According to PBEsol on HSE06 geometries, the N-Ta pair (NO–TaHf) in polar orthorhombic hafnia [No. 29] (S = 1/2 center of charge +1 and roughly C1 symmetry, on the O site coordinated by 3 Hf at 2.10 Å on average) (remark: the electron may be partly the host's own) has a summed spin population Σρ(Hf) of 0.00 electrons, a summed spin population Σρ(N) of 0.73 electrons, a summed spin population Σρ(O) of 0.28 electrons and a summed spin population Σρ(Ta) of -0.01 electrons.

At the PBEsol on HSE06 geometries level, the Sc-W pair (ScHf–WHf) in HfZrO₄ (HZO) [No. 7] (polar orthorhombic, layer-by-layer Hf/Zr ordering on (001), defect charge 0, total spin 1/2, defect point group ≈ C1) shows a summed spin population Σρ(Hf) of 0.01 electrons, a summed spin population Σρ(O) of 0.25 electrons, a summed spin population Σρ(Sc) of 0.00 electrons, a summed spin population Σρ(W) of 0.68 electrons and a summed spin population Σρ(Zr) of 0.06 electrons.